When a Zn atom (bonded to 5 O; 3.00 Å from the defect) at an O vacancy holding one H (charge +1; as H on metal; the missing O was bonded to 1 In and 3 Zn; nearest metals In at 1.8 Å, Zn at 2.1 Å, Zn at 2.2 Å, Zn at 2.2 Å and In at 3.3 Å) in indium zinc oxide (amorphous, 1 In per 3 Zn) is calculated with HSE06 on r2SCAN geometries (remark: such values missed their lab check; a learned potential made the glass), the quadrupole coupling C_Q of ⁶⁷Zn is -15.3 MHz.
We ran DFT-PBEsol on the band of the torsion of OH bonded to Si (mixed with the bend of OH bonded to Hf; the higher in wavenumber of 2 such; one mode per cell) at the reacting site before the step O-Hf(C5H5)(OH)2* + H2O → O-Hf(OH)3* + CpH (earlier: HfCp(NMe2)3 binds at O-H and loses NMe2 as HNMe2, then H2O replaces the grafted group's NMe2 with OH, releasing HNMe2 (twice)) on α-cristobalite SiO2(101) with 4.9 single silanols per nm² (1.6 nm² cell) (remark: such values missed their lab check in r2SCAN+rVV10) and found that its harmonic wavenumber is 922 cm-1.
We ran PBEsol (partly with r2SCAN force constants) + T-matrix and Boltzmann transport on a La_Si center in 4H-SiC (4H, Si(k) site, neutral charge state, 1 unpaired electron, defect concentration 1 × 10²⁰ cm⁻³) (remark: the same calculation in r2SCAN missed its lab check; leaves out scattering by the defect's spin or reorientation; from a small supercell, whose images affect the defect strongly; the force constants are rough; sensitive to a small gap between the defect's levels) and found that its mean phonon-defect scattering rate (2 THz) is 230 ns⁻¹, its mean phonon-defect scattering rate (3 THz) is 430 ns⁻¹, its mean phonon-defect scattering rate (4 THz) is 63 ns⁻¹, its mean phonon-defect scattering rate (6 THz) is 57 ns⁻¹, its mean phonon-defect scattering rate (8 THz) is 98 ns⁻¹ and its mean phonon-defect scattering rate (12 THz) is 98 ns⁻¹.
We ran DFT-r2SCAN on cleavage on the (001) plane of BaTiO3 (space group P4mm) (tetragonal perovskite structure, cut between atomic planes 1.97 Å apart, with O outermost on one side and Ba on the other) (remark: not checked against measurements; in r2SCAN the structure is unstable, or nearly so, even before it's strained) and found that its peak traction (in rigid separation) is 13.3 GPa and its opening at the peak traction is 0.6 Å.
When aqueous OH⁻ attack on the Si-H bond of SiH(SiH₃)₂-H, a cluster model of silicon, in the presence of N(CH₃)₄⁺ (extra explicit H2O: 3, etchant: 1 mol/L, preassociated, mechanism: associative) is calculated with PBE0-D3(BJ)/SMD//B3LYP-D4 (remark: this method missed its lab check; rough, as its top isn't a saddle), the log10 of the Eyring rate per bond in s⁻¹ (25 °C, 1 mol/L of preassociated etchant) is 0.4.
When the face-centred cubic Ir(111) / H / face-centred cubic Ir(111) stack with H at 3.5 × 10¹⁴ cm⁻² (stack given from the bottom upwards, close-packed rows parallel, two leads in alignment) is calculated with DFT-r2SCAN (remark: an idealized interface), the mean Bader charge of the interlayer's H atoms is -0.07 e and the shortest H-Ir distance is 1.81 Å.
When water attack on cluster-modeled GeO₂ (Ge(OH)₃-OGe(OH)₃) with Ge-O bond rupture in aqueous solution (microsolvated with 1 extra H2O, in neat H2O, associative (via adduct)) is calculated with PBE0-D3(BJ)/SMD//B3LYP-D4 (remark: this method missed its lab check; the change with temperature is unreliable), the log10 of the Eyring rate per bond in s⁻¹ (80 °C, in pure water) is 1.4 and the log10 of the Eyring rate per bond in s⁻¹ (160 °C, in pure water) is 1.9.
When the Al_C–Cᵢ center in cubic diamond (C) (charge -2, Cs symmetry, local vibrational mode: the 5th highest of 5 found about its light atoms, mostly of atoms other than the defect's C) is calculated with DFT-r2SCAN (remark: the defect has a further local mode, which wasn't calculated), the harmonic wavenumber is 1399 cm-1 and the harmonic wavenumber (¹³C in place of ¹²C at the defect's C) is 1397 cm-1.
When an O atom (bonded to 3 Ga; 3.76 Å from the defect) at interstitial H (charge +1; as a hydroxyl; nearest metals Ga at 2.4 Å, Ga at 2.4 Å, Zn at 2.6 Å, Zn at 2.7 Å and In at 2.8 Å) in non-crystalline In–Ga–Zn oxide with [In]:[Ga]:[Zn] = 1:2:1 is calculated with HSE06 on r2SCAN geometries (remark: such values missed their lab check; a learned potential made the glass), the quadrupole coupling C_Q of ¹⁷O is 6.48 MHz.
When an O atom (bonded to 3 Hf at 2.01 to 2.04 Å; 2.2 Å from the defect's centre; 1.3 Å into the amorphous HfO2 from the SiO2/HfO2 interface nearest the channel's upper face) at an O vacancy (charge 0; 0.6 Å into the amorphous SiO2 from the SiO2/HfO2 interface nearest the channel's upper face) in a stack of HfO₂/SiO₂/(110) Si heterostructure is calculated with HSE06 ΔSCF (remark: atoms' shifts narrowly missed their lab check; one small model of the interface), the core-level O 1s binding-energy shift (relative to the same atom without the defect) is 0.25 eV.
When the band of the antisymmetric C-H stretch of CH3 bonded to C (the lower in wavenumber of 2 such; 4 modes per cell) at the reacting site after the step Si-H* + Ir(acac)3 → Si-Ir(acac)2* + Hacac on hydrogen-terminated silicon (100)-(2×1) with one hydrogen atom at each end of every dimer (1.2 nm² supercell) is calculated with DFT-PBEsol (remark: the product may have lower forms), the harmonic wavenumber (intensity-weighted mean) is 3022 cm-1.
When the Hf_In–Mg_In center in cubic In₂O₃ (global-minimum configuration found for each charge state) is calculated with DFT-HSE06 (remark: not checked against measurements), the change in formation energy at a hydrostatic volume change of -1.5% (charge 0) is -97 meV, the change in formation energy at a hydrostatic volume change of +1.5% (charge 0) is 90 meV, the change in formation energy at -2% biaxial strain in the (001) plane in the most favourable orientation (charge 0) is -146 meV, the change in formation energy at +2% biaxial strain in the (001) plane in the most favourable orientation (charge 0) is 106 meV, the change in formation energy at -1% strain under uniaxial stress along [110] in the most favourable orientation (charge 0) is -29 meV and the change in formation energy at +1% strain under uniaxial stress along [110] in the most favourable orientation (charge 0) is 16 meV.
When a Ru_Al center in wurtzite AlN (defect charge -2, spin moment 3 μB, concentration 1·10²⁰ cm⁻³, RTA solution at T = 300 K, neglecting scattering by free electrons and holes) is calculated with r2SCAN + T-matrix and Boltzmann transport (remark: this method missed its lab check on dopants that give free carriers; the defect's scattering is probably a little low; leaves out scattering by the defect's spin or reorientation), the phonon frequency (below which 50% of the heat is carried) is 4.8 THz and the phonon mean free path (below which 50% of the heat is carried) is 82 nm.
We ran DFT-r2SCAN on a free-standing (110) nanofilm (thickness 1.12 nm) of W (space group Im-3m) (5 layers of atoms, upper face decorated with ordered oxygen adatoms at an areal density of 7 nm⁻²) and found that its height of O above the film's highest atom is 1.16 Å and its shortest distance from adsorbed O to W is 2.01 Å.
We ran HSE06 ΔSCF on r2SCAN+rVV10 geometries on an N atom (in a molecule with no bond to the surface; bonded to C and W; one of 2 alike) of intact adsorbed W(NtBu)2(NMe2)2 on (0001) surface of β-Si₃N₄ with NH₂ and NH coverages of 6.0 and 6.0 nm⁻² (adsorption density 0.67 nm⁻²) (remark: its lab check passed, but had no case like this) and found that its core-level N 1s binding energy (from the vacuum level of the adsorbate-free surface, calibrated to one measured line) is 401.41 eV and its core-level N 1s binding-energy shift (relative to the substrate's own line) is 0.97 eV.
When the dissociation step *RhCl(CO) → *RhCl + *CO on the (100) facet of Rh is calculated with rev-vdW-DF2, the Rh-C distance in the transition state (breaking bond) is 2.72 Å, the magnitude of the transition state's imaginary frequency (rigid slab) is 141 cm-1, the net Bader charge on the adsorbate in the transition state is -0.43 e and the zero-point correction to the forward barrier is -0.02 eV.
We ran optB88-vdW//rev-vdW-DF2 on the dissociation of adsorbed HCN into adsorbed CN and H on Al/Co-terminated CoAl(110) with 14.3 preadsorbed Al atoms per nm² (0.91 nm² surface supercell) (remark: the same calculation in rev-vdW-DF2 missed its lab check on clean surfaces' barriers) and found that its activation barrier from the adsorbed reactant is 1.53 eV, its reverse activation barrier from the separately adsorbed products is 1.57 eV, its energy of the transition state relative to the gas-phase reactant is -0.26 eV and its energy of the transition state less that on the clean surface, both relative to the gas is 0.91 eV.
When the aqueous equilibrium [Y(C2O4)(H2O)7]⁺ ⇌ [Y(C2O4)(OH)(H2O)5] + H2O + H⁺ (ligand, in any protonation state: oxalate) is calculated with r2SCAN-D4/SMD//B3LYP-D4 with no outer waters and a literature proton hydration energy (remark: the same calculation in ωB97M-V/SMD missed its lab check; the method's mean absolute error on like measurements is 4.0 log units), the pKa at 25 °C is 7.1.
When amorphous Ru60Al15N25 (melt-quenched) is calculated with DFT-PBEsol (remark: its elements have begun to separate, so it may depend on the cell's size; a learned potential made the glass), the density is 9.18 g/cm³.
When the 24 In atoms in amorphous In-Ga-Zn oxide (In:Ga:Zn = 2:1:3) (defect-free, quenched sample 4) is calculated with r2SCAN with semicore states (remark: such values missed their lab check, which had only other elements; a learned potential made the glass), the mean size of the quadrupole coupling C_Q of ¹¹⁵In (over all) is 225 MHz, the mean size of the quadrupole coupling C_Q of ¹¹⁵In (over the 11 bonded to 5 O) is 239 MHz and the mean size of the quadrupole coupling C_Q of ¹¹⁵In (over the 13 bonded to 6 O) is 214 MHz.
We ran rev-vdW-DF2//r2SCAN+rVV10 on the ligand transfer F* + SiCl2(CH3)2 → Cl* + SiFCl(CH3)2, which hands Cl to a top Ga atom (originally bonded to 3 F and 2 O) on surface-fluorinated β-Ga₂O₃(010), 11.6 F nm⁻² (surface unit cell of 1.37 nm²) (remark: r2SCAN+rVV10 missed its lab check on barriers; a more strongly bound state lies off this path; the ligand ends on another atom; the surface is metastable, as it has a lower form) and found that its overall barrier (largest rise from any state to a later one, desorption included) is 0.22 eV.
When the reaction Ni(CH₂CHCH₂)₂* → Ni(CH₂CHCH₂)* + CH₂CHCH₂* on Si-terminated NiSi₂(111) precovered with 5.2 CH₂CHCH₂ per nm² (1.15 nm² surface supercell) is calculated with r2SCAN+rVV10//rev-vdW-DF2 (remark: the same calculation in rev-vdW-DF2 missed its lab check on clean surfaces' barriers; the layer has a lower arrangement that the search missed; the layer rearranges into a higher form than its reference, and a lower one may exist; the search may have missed a lower arrangement of the layer; any barrier to entering the layer is left out), the energy of the transition state relative to the gas-phase reactant is -0.02 eV.
We ran r2SCAN on an unrelaxed geometry taken from a crystal on gaseous Cr(C7H8)(C7H5N) (C7H8 has SMILES Cc1ccccc1, C7H5N has SMILES N#Cc1ccccc1) (from the crystal with space group Pbca, 8 formula units per primitive cell) and found that its energy of the S = 1 state relative to the S = 0 state is 132 kJ/mol and its energy of the S = 2 state relative to the S = 0 state is 345 kJ/mol.
When Ruddlesden-Popper Sr5Ti4O13 with 1 K for Sr and 1 Ta for Ti in 2 formula units (lowest arrangement found, stress-free, space group C2, the ideal Ruddlesden-Popper cell's axes a ≤ b, single domain at 0 K and fixed strain) is calculated with r2SCAN+rVV10 with PBEsol's Born charges and ε∞ (remark: this method missed its lab check; the cell is polar, so this may be a frozen ferroelectric's response), the permittivity between fields of ±1 MV/cm (along b) is 119, the polarization induced by 1 MV/cm (along b) is 10.41 μC/cm² and the energy density stored at 1 MV/cm (along b) is 4.57 J/cm³.
We ran DFT-HSE06 on Si substituting for Hf at the (100) twin boundary in monoclinic HfO2 (charge 0, one solute atom per 1.10 nm²) (remark: not checked against measurements) and found that its segregation energy from a substitutional site in bulk HfO2 (negative if bound) (most stable site) is -0.06 eV.
When the Ti_Zr–Oᵢ center in monoclinic ZrO₂ (charge -1, spin 1/2, about C1 symmetry, nucleus: Ti with 7 O at 1.84 to 2.61 Å, part of the defect, 3.64 Å from the atom with the most spin) is calculated with r2SCAN on HSE06 geometries (remark: this charge is never the stable one), the net spin on the atom (in its Voronoi cell) is -0.001 electrons.
When a free-standing 0.43 nm diameter [001] nanowire of PdSi (space group Pnma) (6 atoms per repeat, as Pd3Si3, 300 K, current along the wire) is calculated with PBEsol on rescaled r2SCAN geometries (remark: not checked against measurements; partly reconstructed from the ideal cut), the ballistic conductance (Fermi level shifted by -0.2 eV) is 0.0251 G₀, the ballistic conductance (Fermi level shifted by -0.1 eV) is 0.0005 G₀, the ballistic conductance (Fermi level shifted by +0.1 eV) is 0.0008 G₀ and the ballistic conductance (Fermi level shifted by +0.2 eV) is 0.0379 G₀.
We ran RPBE on TiSi2 (space group Fddd) (C54 structure, axes b < a < c, in uniaxial strain normal to (010), lateral lattice held) (remark: past the first instability in r2SCAN) and found that its true tensile stress (at 18% tensile strain) is 26.2 GPa, its true tensile stress (at 21% tensile strain) is 26.3 GPa and its true tensile stress (at 24% tensile strain) is 25.8 GPa.
When an Ir_Ti center in rutile (TiO₂) (charge +3, spin 1, about D2h symmetry, nucleus: O with 1 Ir at 1.89 Å and 2 Ti at 2.10 Å, 1.89 Å from the atom with the most spin, mean of 2 alike) is calculated with PBEsol on HSE06 geometries (remark: the ground state is unsure), the isotropic ¹⁷O hyperfine coupling a is 0.95 MHz, the axial ¹⁷O hyperfine coupling b (A∥ = a + 2b) is 5.05 MHz, the quadrupole coupling eQVzz/h of ¹⁷O is 2.98 MHz and the net spin on the atom (in its Voronoi cell) is 0.014 electrons.
When a V_Be center in alpha-BeO (net magnetization 1 μB (q = -1), 0 μB (q = -2)) is calculated with HISS (remark: this method missed its lab check), the transition level above valence band (-1/-2) is 2.93 eV and the transition level below conduction band (-1/-2) is 7.91 eV.
We ran rev-vdW-DF2 on Al(C₂H₅)₃Cl adsorbate on Al/Cu-terminated θ-phase CuAl₂(101) and found that its shortest bond from adsorbate Cl to surface Al is 2.27 Å, its longest Al-C bond length within the adsorbate is 2.02 Å, its longest C-C bond length within the adsorbate is 1.54 Å and its Al-Cl bond length within the adsorbate is 2.53 Å.
We ran r2SCAN with HSE06 band edges on a Re_Dy center in cubic Dy₂O₃ (8a site, CN = 6 (O), d_avg = 2.28 Å) (remark: such peaks were too low in GaN) and found that its emission peak if radiative (electron capture at charge +2) is 2.19 eV.